DFT results

trigonal KGdBe$_{2}$Ge$_{2}$ (P$\bar{3}$m1, No. 164) by r²SCAN -> formation energy -0.35 eV/atom
orthorhombic Mn$_{3}$Os (Immm, No. 71) by r²SCAN -> formation energy -0.08 eV/atom
trigonal Tl$_{2}$SeO$_{3}$ (P$\bar{3}$m1, No. 164) by r2SCAN+rVV10 -> formation energy -0.89 eV/atom
rhombohedral Ca$_{2}$ScSbO$_{6}$ (R3, No. 146) by r2SCANh -> formation energy -2.96 eV/atom
rhombohedral MgBi (R$\bar{3}$m, No. 166) by r2SCAN+rVV10 -> formation energy -0.20 eV/atom
LuTa2O5N (C2) by GGA-PBE -> formation energy -2.66 eV/atom
triclinic Sb$_{5}$As$_{3}$O$_{12}$ (P1, No. 1) by GGA-PBE -> formation energy -1.25 eV/atom
hexagonal NaHgSb (P6$_{3}$/mmc, No. 194) by HSEsol -> formation energy -0.30 eV/atom
ZrMnSn (P4/nmm) by r²SCAN -> formation energy -0.40 eV/atom
orthorhombic KTiF$_{5}$ (Imm2, No. 44) by r²SCAN -> formation energy -3.56 eV/atom
monoclinic Ca$_{3}$UO$_{6}$ (P2$_{1}$/c, No. 14) by r2SCAN+U -> formation energy -3.40 eV/atom; vs measured: Ca3UO6 (phase not stated): formation enthalpy = -3305.4 kJ/mol (298.15 K, solution calorimetry)
orthorhombic CuMnO$_{3}$ (Pnma, No. 62) by r²SCAN -> formation energy -1.43 eV/atom